DFT results

With revTPSS, we obtain for Ba₂Cd₂Sb₂O (I4/mmm) (lattice fixed to that of Ba₂Sr₂Sb₂O) an electronic density of states near the Fermi level (within about 0.2 eV) of 0.289 states/eV per atom. Calculations on Ca₂Cu₃PdGe₂P₂ (C2) with BEEF-vdW yield an electronic density of states near the Fermi level (within about 0.2 eV) of 0.270 states/eV per atom.